Crystal	System	Functional	Remark	Formation energy relative to CH4(g), H2O(g) and H2(g) [eV]
acac adsorbed on Al/Cu-terminated θ-CuAl2(101)	acac: acetylacetonate	r²SCAN+rVV10//rev-vdW-DF2	the same calculation in rev-vdW-DF2 missed its lab check	3.88